compound	space group	functional	strength per volume of all the infrared lines between 1800 and 2500 cm⁻¹ [km/mol per Å³]
Hf(CN$_2$)$_2$	Pbcn	r2SCAN+rVV10	130.67